First-principles data

Zr2SSe3 [Cm], sheet, 1 layer | LDA | directionally averaged hole effective mass (harmonic mean): 0.160 m0
cubic RbCs₃H₄ [Pm3̄m] | PW91 | directionally averaged hole effective mass (harmonic mean): 0.646 m0